DFT results

| formula | space group | case | method | atomic volume [Å3/atom] |
|---|---|---|---|---|
| Co$_{2}$(HPO$_{2}$S)(HPO$_{3}$)·2H$_{2}$O | No. 29 | - | r2SCAN+rVV10 | 11.2 |
| Hf4NbC5 | R-3m | - | PBEsol | 12.0 |
| GaBe$_{2}$CuTe$_{4}$ | No. 82 | - | r2SCAN | 24.9 |
| Bi$_{4}$CdLa$_{2}$ | No. 115 | - | r2SCAN+rVV10 | 32.1 |
| SnZr$_{3}$N$_{2}$ | No. 194 | - | r2SCAN | 15.4 |
| ScBiS$_{3}$ | No. 161 | - | r2SCAN | 24.0 |
| Zr5C4 | P-1 | - | r2SCAN | 14.6 |
| Bi$_{2}$TeS$_{5}$ | No. 63 | - | r2SCAN+rVV10 | 30.5 |
| CrSmB$_{4}$ | No. 55 | treated as non-magnetic | r2SCAN+rVV10 | 10.1 |
| Ge$_{2}$Te$_{3}$ | No. 147 | - | r2SCAN | 40.3 |
| InGaAsP | R3m | - | r2SCAN+rVV10 | 24.0 |
| W$_{3}$Nb$_{5}$ | No. 65 | - | r2SCAN | 17.1 |